First-principles data

When a nanosheet of rhombohedral SiC (R3m) (2L) is calculated with HISS (remark: doubtful), the VBM depth below vacuum is 5.53 eV. When SiC (phase not stated) is measured, the ionisation energy is 6.46 eV (p-type; sum of electron affinity and band gap).
We ran r2SCAN meta-GGA on a S-on-Cl substitution (S_Cl) in a sheet of LiO2Cl (site fraction 1/8) (remark: doubtful) and found that its VBM depth below vacuum is 4.66 eV.
When a neutral vacancy on the N sublattice (V_N) (next to 4 Ge) in rhombohedral HfGe4SiN8 (R3m) (28-atom supercell) is calculated with r2SCAN meta-GGA, the average outward relaxation of the first-neighbor shell around the defect is 0.020 angstrom and the maximum change in position of a host atom is 0.076 angstrom.
When F substituting for O (site 3 of 6) in Sc2ZnVO6 (P1) (1 in 18) is calculated with GGA-PBEsol, the computed energy of the lowest unoccupied state relative to the highest occupied state is 0.000 eV.
We ran r2SCAN meta-GGA on triclinic ordered Ag2Si0.25Ge0.75S3 (P1) and found that its computed VBM–CBM gap is 1.43 eV.
When the (100) surface of TiNbO4 (Pmma) (3.9 Å film) is calculated with HSE06 hybrid DFT (remark: doubtful: it includes the strain energy of another functional's geometry), the surface energy σ is 0.41 J m⁻².
When a neutral native Al interstitial (Al_i) in orthorhombic La2Pt4AlSi3 (C222) (30-atom supercell) is calculated with r2SCAN meta-GGA, the near-Fermi-level density of states (DOS, window half-width ≈ 0.4 eV) is 0.403 states/eV per atom.
We ran r2SCAN meta-GGA on the (110) surface of Ti5TaIn4 (P4/mmm) (8.3 Å film) and found that its surface energy σ is 1.52 J m⁻².